Calculations on the gas-phase reaction Sn(OH)4 → Sn(OH)3 + OH with a collision-limit estimate on ωB97M-V//PBE0-D3(BJ) (remark: not checked against measurements) yield a log10 of an upper bound on the high-pressure rate constant in s⁻¹ (200 °C) of -22.2, a log10 of an upper bound on the high-pressure rate constant in s⁻¹ (300 °C) of -15.2 and a log10 of an upper bound on the high-pressure rate constant in s⁻¹ (400 °C) of -10.3. Calculations on the gas-phase reaction TaCl4(NiPr2) → TaCl4 + NiPr2 with a collision-limit estimate on CCSD(T)//PBE0-D3(BJ) (remark: not checked against measurements) yield a log10 of an upper bound on the high-pressure rate constant in s⁻¹ (200 °C) of -15.0, a log10 of an upper bound on the high-pressure rate constant in s⁻¹ (300 °C) of -8.9 and a log10 of an upper bound on the high-pressure rate constant in s⁻¹ (400 °C) of -4.6.